First-principles data

O6Rh2Ru (space group P42/mnm)
functional: r2SCAN meta-GGA
average Bader charge of Rh: 1.64 e
average Bader charge of Ru: 2.00 e
average Bader charge of O: -0.88 e

NbSn3 (space group Imm2)
functional: r2SCAN meta-GGA
average Bader charge of Nb: 0.68 e
average Bader charge of Sn: -0.23 e

Bi2Hf6W (space group P-62m)
functional: r2SCAN meta-GGA
average Bader charge of Hf: 0.96 e
average Bader charge of W: -2.48 e
average Bader charge of Bi: -1.64 e

Cs2UO4 (space group I4/mmm)
functional: r2SCAN meta-GGA
average Bader charge of Cs: 0.85 e
average Bader charge of U: 2.96 e
average Bader charge of O: -1.17 e

C11H11N3O2 (space group Cc)
functional: r2SCAN+rVV10
average Bader charge of C: 0.35 e
average Bader charge of H: 0.14 e
average Bader charge of O: -1.22 e
average Bader charge of N: -0.99 e

Co2NiPd6 (space group Fmmm)
functional: r2SCAN meta-GGA
average Bader charge of Co: 0.52 e
average Bader charge of Ni: 0.27 e
average Bader charge of Pd: -0.22 e

NH4InBr3 (space group P-1)
functional: r2SCAN+rVV10
average Bader charge of N: -1.15 e
average Bader charge of H: 0.49 e
average Bader charge of In: 1.12 e
average Bader charge of Br: -0.64 e

MgIn12Sn6 (space group R-3)
functional: r2SCAN meta-GGA
average Bader charge of Mg: 1.49 e
average Bader charge of In: 0.04 e
average Bader charge of Sn: -0.32 e

AgIn2Ga (space group P4/mmm)
functional: r2SCAN meta-GGA
average Bader charge of Ag: -0.26 e
average Bader charge of In: 0.17 e
average Bader charge of Ga: -0.07 e

Li4CuMn3(PO4)4 (space group Pm)
functional: r2SCAN+U
average Bader charge of Li: 0.91 e
average Bader charge of Cu: 1.30 e
average Bader charge of Mn: 1.60 e
average Bader charge of P: 3.86 e
average Bader charge of O: -1.57 e

AtBaHO (space group Pnma)
functional: r2SCAN+rVV10
average Bader charge of Ba: 1.55 e
average Bader charge of O: -1.34 e
average Bader charge of H: 0.53 e
average Bader charge of At: -0.75 e

F6GeRa (space group R-3)
functional: r2SCAN meta-GGA
average Bader charge of Ra: 1.82 e
average Bader charge of Ge: 2.80 e
average Bader charge of F: -0.77 e